compound	symmetry	system	functional	calculated smallest direct gap [eV]
Hf2ZrSnSe8	I-42m	-	optB88-vdW	0.790
tricalcium tungstate	P21/c	-	HSE06@PBE	5.149
AlCu2GaO4	P-3m1	-	GW (G0W0@PBE)	2.997
GeO4Te	Cmmm	-	WC	1.578
MoS3Se3W2	-	ultrathin sheet, ΔL/L_0 = +2.4% along the in-plane direction orthogonal to a shortest lattice vector, other dimensions clamped	DFT-PBE	1.599
BiCl9Rb3Sb	P3m1	at the lattice parameters of Cs3BiSbCl9	RPBE	2.976
SnGeS2	Pmn21	+5.4% shear strain between [001] and [100]	PBEsol0	2.188
O2PbSn	-	ultrathin sheet, uniaxial strain ε_xx = -0.75%, x ∥ shortest lattice vector	revPBE	2.374
Ga2N3Y	Immm	-	WC	0.852
Ba3O9Sn2Zr	Cmmm	-	PBE0@PBE	4.435
La2TaNbO8	P2	-0.5% uniaxial strain along [001]	AM05	3.644
Sn2Ge3Se3Te2	R3m	-	DFT-PBEsol	0.248
HfO6SiZr	P2	under 1.5 GPa	HSE06@PBE	6.497
ordered Mg0.5Zn0.5Se	P-4m2	-	HSE06@PBE	2.819
lithium hexafluoroarsenate	R-3	sheared by +3.38% between the [11-20] and [1-100] axes	GW (G0W0@PBE)	9.981
AuBiF4	Cmmm	-	PBE0@PBE	2.648